Simulation summary

According to r2SCAN+D4, Zr3Te2 in I4/mmm has a hyperbolic window width ΔE of 0.00 eV, a CIELAB chroma C*ab of 4, a lightness in CIE L*a*b* colour space of 68, a CIELAB red–green component of -2, a CIELAB b* of -4 and a lowest plasma energy ħω_p over all polarisations of 1.00 eV.
At the HSE06 level, 1T-Sc2CCl2 in P-3m1, No. 164 shows a theoretical direct band gap of 2.01 eV.
According to r2SCAN, CsCN (caesium cyanide) in Pmmn, No. 59 has a V/N of 31.5 Å³ per atom.
According to r2SCAN, for the best-conducting or the mean polarisation, Sr2PdSiC6 in P-6m2 has an energy of the first plasmon for the polarisation of highest conductivity or averaged over polarisations of 16.61 eV.
At the r2SCAN level, Be2 H1 Sc1 in P-6m2, No. 187 shows a r2SCAN resistivity of a square wire of width 8 nm at room temperature of 13.7 μΩ·cm.
At the r2SCAN, averaged at 300 K level, cubic cadmium(II) telluride shows an avg. mh* of 0.596 m0. Experiment gives it a hole mass of 0.66 m_e (zincblende, 77 K).
According to HSE06, Cd(BH4)2 (cadmium tetrahydroborate) in I4_1/acd, No. 142 has a theoretical Eg of 5.55 eV.
According to r2SCAN with independent particles and G0W0's gap, Ba8 Hf1 O24 Sn7 in I4/mmm, No. 139 (gap: G0W0, wavelength: 589, thickness: 500) has an optical absorption coefficient α at 589 nm of 0.00 per μm.
At the r2SCAN level, Cu2TiAl in Fm-3m shows a ρ(300 K) of 15.5 μΩ·cm.
According to r2SCAN, Ba5 Nb8 O18 in P4/mmm, No. 123 has a magnetic moment of 0.00 μB/atom.
According to r2SCAN, CsB3O5 (caesium triborate) in P4_1, No. 76 has a magnetic moment of 0.00 μB/atom.
At the r2SCAN+rVV10 level, Ca4 P3 Rb1 in R-3m, No. 166 shows a theoretical Eg of 1.38 eV.
According to r2SCAN, α-BaZr(PO4)2 in C2/m, No. 12 has a V/N of 15.0 Å³ per atom.
According to r2SCAN, half-Heusler TiIrSn has a V/N of 19.6 Å³ per atom.
At the r2SCAN+rVV10 level, rhombohedral antimony(III) iodide in R-3, No. 148 shows a magnetic moment of 0.00 μB/atom.
At the r2SCAN+rVV10 level, Nb1 Pd1 Si1 in Pnma, No. 62 shows a ⟨σ_abs⟩/V over the 700–1350 nm band for a small sphere in H₂O of 4.2 μm² per μm³ and a ⟨σ_abs⟩/V over the 400–700 nm band for a small sphere in H₂O of 13.0 μm² per μm³.
According to r2SCAN, VO2(ClO2) in C2 has a magnetic moment of 0.00 μB/atom.
According to r2SCAN, SbAsF6 in Pm has a V/N of 16.7 Å³ per atom.
According to Boltzmann equation in PET-MAD (on a structure that the potential relaxed and DFT didn't), LuNbN2 in P63/mmc (temperature: 300) has a mean lattice thermal conductivity κL at room temperature (BTE, machine learning potential) of 63.20 W/(m K), a MLIP-BTE lattice thermal conductivity κL in the best-conducting direction at room temperature of 79.70 W/(m K), a MLIP-BTE phonon thermal conductivity at room temperature, minimised over all directions of 30.4 W/(m K), an anisotropy factor κ_lat(max)/κ_lat(min) at room temperature from the BTE with MLIP force constants of 2.62, an isotopically pure mean κL at room temperature (MLIP, BTE) of 63.40 W/(m K) and an average fractional linewidth Γ/ω at room temperature from the phonon BTE with an ML potential of 0.5 %.
According to r2SCAN, zinc blende ZnS has a theoretical direct band gap of 2.69 eV. Measurements on it find a band gap of 3.6 eV (sphalerite).
At the r2SCAN's bands with HSE06's correction to the gap (with spin-orbit coupling) level, Be1 Br1 I1 in Cmmm, No. 65 (temperature: 300, carriers: holes, doping: 19) shows a theoretical band-gap energy (incl. SOC) of 4.95 eV.
According to r2SCAN's bands fitted to HSE06's (with spin-orbit coupling), H4 Pd1 Sr2 in Pnma, No. 62 (temperature: 600, bands: hse06, doping: 21) has an Eg used (HSE06+SOC, < 0 for band overlap) of 2.52 eV.
At the r2SCAN+D4 level, Ge1 O4 W1 in C2/c, No. 15 shows a V/N of 12.7 Å³ per atom.
According to r2SCAN, LiNbO3-type ZnTiO3 in R3c has an ω_max(Γ) without LO-TO splitting of 783 1/cm, a wavenumber of the most intense Raman band in the 120–400 cm⁻¹ region of 279 1/cm, a Raman scattering efficiency of the strongest peak in the 120–400 cm⁻¹ range of 803.6 10⁻⁹ per cm and steradian, a combined scattering efficiency of all Raman peaks from 120 to 400 cm⁻¹ (longitudinal optical phonons omitted) of 2636.7 10⁻⁹ per cm and steradian and an integrated intensity of the strongest Raman peak between 120 and 400 cm⁻¹ relative to the whole spectrum of 18 %.